r2SCAN+rVV10 gives Y5C18P4 in P321 an E_f of -0.6 eV atom⁻¹.
HSE06 predicts that CsSr2I5 in No. 140 has an E_f of -1.8 eV atom⁻¹.
r2SCAN+rVV10 gives Ca2InSb13 in Fm-3m an E_f of -0.1 eV atom⁻¹.
r2SCAN predicts that SrGaP in No. 62 has an E_f of -0.7 eV atom⁻¹.
r2SCAN predicts that LiNi7O8 in Cmmm has an E_f of -1.3 eV atom⁻¹.
r2SCAN predicts that Mg3InO4 in No. 221 has an E_f of -2.3 eV atom⁻¹.
r2SCAN gives CsAgCuTaTe4 in No. 40 an E_f of -0.6 eV atom⁻¹.
r2SCAN predicts that Cu5HgSn2Te4Se4 in No. 111 has an E_f of -0.2 eV atom⁻¹.
rev-vdW-DF2 gives ScBeCH in R-3m an E_f of -0.6 eV atom⁻¹.
r2SCAN+rVV10 gives As2Te2S in R-3m an E_f of 0.0 eV atom⁻¹.
PBEsol predicts that LiPdH2 in No. 123 has an E_f of -0.4 eV atom⁻¹.
r2SCAN+rVV10 predicts that KBa3Bi3SnO12 in R-3m has an E_f of -2.0 eV atom⁻¹.